{"formula": "Ga2AsSb(001)/Yb3Ge5 interface", "xc": "DFT (r2SCAN)", "γ_int [J m-2]": 0.04}
{"formula": "GaN(10-10)/CrB2 interface", "xc": "DFT (r2SCAN)", "γ_int [J m-2]": 1.82}
{"formula": "ZnSe(001)/Yb3Si5 interface", "xc": "DFT (r2SCAN)", "γ_int [J m-2]": -0.77}
{"formula": "AlAs(001)/Yb3Ge5 interface", "xc": "DFT (r2SCAN)", "γ_int [J m-2]": 0.05}
{"formula": "AlGaAs2(001)/Dy interface", "xc": "DFT (r2SCAN)", "γ_int [J m-2]": -2.92}
{"formula": "α-Ga2O3(0001)/VNi3 interface", "xc": "DFT (r2SCAN)", "γ_int [J m-2]": 1.76}
{"formula": "CdS(000-1)/Fe3Si interface", "xc": "DFT (r2SCAN)", "γ_int [J m-2]": 1.25}
{"formula": "Ni2In on 6H-SiC(000-1)", "xc": "DFT (r2SCAN)", "γ_int [J m-2]": 0.87}
{"formula": "ZnO(0001)/Co interface", "xc": "DFT (r2SCAN)", "γ_int [J m-2]": 1.92}
{"formula": "c-BN(110)/ScCo2 interface", "xc": "DFT (r2SCAN)", "γ_int [J m-2]": 3.32}
{"formula": "Si(110)/NbN interface", "xc": "DFT (r2SCAN)", "γ_int [J m-2]": 0.87}
{"formula": "diamond(111)/NbN interface", "xc": "DFT (r2SCAN)", "γ_int [J m-2]": 2.97}
{"formula": "Ge(111)/AuPb2 interface", "xc": "DFT (r2SCAN)", "γ_int [J m-2]": 0.54}
{"formula": "AlGaAs2(110)/Cd interface", "xc": "DFT (r2SCAN)", "γ_int [J m-2]": 0.64}
{"formula": "AuGa2 on β-Ga2O3(001)", "xc": "DFT (r2SCAN)", "γ_int [J m-2]": 1.09}
{"formula": "β-Ga2O3(001)/ErGa3 interface", "xc": "DFT (r2SCAN)", "γ_int [J m-2]": -0.62}